Simulation summary

Q: What does r²SCAN give for the (10-14) face of RbPrO2 [R-3m] (remark: 4f levels left out)?
A: The IP is 3.63 eV.

Q: What does r²SCAN give for the (010) surface of Mg2HgSe3 [Cc]?
A: The IP is 6.30 eV.

Task: estimate the r²SCAN result for the (0001) surface of InGaO2 [R32].
Answer: IP 4.10 eV

Q: What does r²SCAN+rVV10 give for the (01-12) face of thiazyl fluoride trimer [R-3]?
A: The IP is 5.42 eV.

Q: What does r²SCAN give for the (100) face of CuInSiS4 [I-4]?
A: The IP is 6.08 eV.

Q: What does r²SCAN give for the (31-1) face of Ba2Zr3S8 [C2/m]?
A: The IP is 5.91 eV.

Q: What does r²SCAN give for the (20-1) face of X2-yttrium oxyorthosilicate [C2/c]?
A: The IP is 6.57 eV.

Q: What does r²SCAN give for the (10-1) face of CsC2N5 [C2/c]?
A: The IP is 7.12 eV.

Task: estimate the r²SCAN+rVV10 result for the (0001) face of KInBr3 [P-3].
Answer: IP 6.36 eV

Task: estimate the r²SCAN+rVV10 result for the (110) face of tetragonal thallium indium selenide [I4/mcm].
Answer: IP 4.64 eV

Task: estimate the r²SCAN result for the (0001) face of Cs2SnSb2S6 [P-3].
Answer: IP 3.46 eV

Q: What does r²SCAN give for the (010) face of wurtz-stannite CZSiS?
A: The IP is 5.10 eV.

Q: What does r²SCAN give for the (001) face of Ba2VO4 [P21/c]?
A: The IP is 1.05 eV.

Task: estimate the r²SCAN+rVV10 result for the (10-2) face of LaGeSe3 [P21/c].
Answer: IP 5.33 eV

Task: estimate the r²SCAN result for the (11-20) surface of CsSbF6 [R-3].
Answer: IP 9.96 eV

Task: estimate the r²SCAN result for the (10-1) face of Mg4ZrN4 [P-1].
Answer: IP 4.18 eV